Calculated properties

At the r2SCAN+rVV10 level, Cl adsorbed on a freestanding WSe2 monolayer (coverage of 0.66 nm⁻²) shows a shortest Cl-Se bond length between adsorbate and surface of 2.57 Å.